Simulation summary

- Gd₂Fe₃Ni₇ (R3m): r2SCAN total magnetic moment per atom 0.21 μB per atom
- TiTa10Nb3C7 (P3): r2SCAN total magnetic moment per atom 0.00 μB per atom
- K2NaNi3O6 (P-1), temperature: 300: Boltzmann equation in PET-OMat, on a structure that the potential relaxed and DFT didn't off-diagonal share of the lattice thermal conductivity at 300 K in an MLIP-based BTE calculation 41.00 %, four-phonon scattering fraction for heat-carrying phonons at 300 K (BTE, MLIP) 13.0 %, MFP below which phonons contribute 50% of κ_lat at 300 K (ML potential, BTE) 7.3 nm, phonon thermal conductivity along a at 300 K from the BTE with MLIP force constants 3.16 W m-1 K-1, κL along b at 300 K (BTE, MLIP) 1.00 W m-1 K-1, κL along c at 300 K (MLIP-BTE) 3.00 W m-1 K-1
- BaNb₂O₆ (Pbam): r2SCAN with the gap of HSE06, with independent particles largest principal refractive index at 450 nm 2.37